Q: What does r²SCAN give for BeCu2GeS4 (I-4) (-1.5% biaxial strain in the (001) plane)?
A: The calculated smallest direct gap is 1.526 eV.